crystal, symmetry, case, functional, remark, volume per atom [Å³/atom]
CNZr3, R-3, -3% biaxial strain in the (0001) plane, PBEsol, -, 14.0
TaCuCo2, P4/mmm, -, PBE, -, 12.5
double perovskite Ba2MoO6Zn, -, at 4 GPa, PBEsol, -, 12.7
lithium nickel vanadate, Imma, -, PBE+U, -, 10.2
Al4Cu, Ccce, at 10 GPa, PBEsol, -, 15.0
Ge4SiTi3, P3m1, -, PBEsol, -, 23.7
ordered HfS1.5Se0.5, P3m1, -, PBE+D3(BJ), doubtful, 22.6
Pt3TeSSe4, Cm, at 1 GPa, r2SCAN+D3(BJ), -, 20.8